DFT results

diffusion of the pair of substitutional W and a vacancy on Al sites along the Σ3 (112)[1-10] symmetric tilt grain boundary in L12 Al3Sc by GGA-PBEsol (remark: not checked against measurements) => E_seg relative to the same defect in bulk Al3Sc (negative = bound) -1.10 eV
diffusion of the pair of substitutional Cu and a vacancy on Al sites along the coincidence interface of Al3Sc(111) with Ti-terminated TiN(111), lattices matched 1:4 by surface cells, in-plane rotation 0°, TiN lattice strained to fit by -3.4% and -3.4% by r2SCAN meta-GGA (remark: this method missed its lab check; an idealized interface) => E_seg relative to the same defect in bulk Al3Sc (negative = bound) 0.44 eV
diffusion of the pair of substitutional Cu and a vacancy on Al sites along the coincidence interface of Al3Sc(111) with O-terminated α-quartz SiO2(0001), matched at 3:4 surface cells, rotated by 30°, SiO2 strained by 1.7% and 1.7% by RPBE (remark: the same calculation in r2SCAN missed its lab check; an idealized interface; a lower structure may exist) => E_seg relative to the same defect in bulk Al3Sc (negative = bound) -2.12 eV